Calculated properties

When MoGeO2 (R-3m, no. 166) (uniaxially strained by -2% along [11-20]) is calculated with LDA (remark: doubtful), the N(E) within ~0.2 eV of EF is 0.337 states/eV per atom.
When Ba2MgTe2F2 (P-4m2) is calculated with PBE0, the C33 is 51.88 GPa, the C44 is 25.44 GPa, the νH is 0.278, the polycrystalline P-wave velocity is 3.729 km s⁻¹, the transverse sound velocity vt of the polycrystalline aggregate is 2.067 km s⁻¹ and the Debye temperature (elastic) is 224.9 K.
When Ga2AlBSb4 (R3m) is calculated with r²SCAN+D3(BJ), the N(E) within ~0.2 eV of EF is 0.031 states/eV per atom.
We ran PBEsol on sodium strontium lanthanum sulfide (NaSr2LaS4) (P2/m, no. 10) and found that its low-frequency dielectric constant is 14.0.
When MoTi2GeSi5 (C2, no. 5) is calculated with OFR2, the atomic volume is 13.9 Å³/atom.
When gallium arsenide (P4_2/mnm, no. 136) (+3.6% equibiaxial strain in (001)) is calculated with evGW0@r²SCAN, the theoretical minimum direct band gap is 0.968 eV. In experiments on unstrained GaAs (cubic, F-43m), the band gap is 1.4 eV (298 K).
We ran PBEsol on intermetallic Ca3MgCuAg (I4/mmm, no. 139) and found that its compression modulus is 34 GPa.
We ran LDA on intermetallic VCo (P2_1/m, no. 11) and found that its N(E) within ~0.2 eV of EF is 0.978 states/eV per atom and its average electron speed at the Fermi level is 2.819 10⁵ m/s.